Calculated properties

Crystal & Symmetry & Case & Method & Remark & Distance between the In-P neighbours that the load stretches most (at 21% compressive strain) [Å] & Distance between the In-P neighbours that the load stretches most (at 22% compressive strain) [Å] \\
\hline
InP & #216 & compressed along the [110] axis, cell otherwise free to relax & DFT (r2SCAN) & past the first instability in r2SCAN & 2.539 & 2.564 \\